pristine Mo(110), band of the in-plane vibration of H bonded to three Mo (mixed with the up-and-down vibration of H bonded to three Mo; the higher in wavenumber of 2 such; one mode per cell) at the reacting site before the step OMe* + H* → MeOH (earlier: MeOH dissociates at a bond to H), 1.1 nm² per periodic cell by rev-vdW-DF2 (remark: such values missed their lab check in r2SCAN+rVV10) → band position (harmonic approximation) 821 cm-1